cubic ZrP2O7 (Pa-3) was studied in DFT-r2SCAN, where its bulk elastic modulus equals 137 GPa. In the lab, it shows a bulk modulus of 60 GPa (ceramic, about 96% dense, pressureless sintered).